First-principles data

## calcium rhodium telluride CaRh3Te6 in #162
r2SCAN meta-GGA results
G: 17 GPa
E: 46 GPa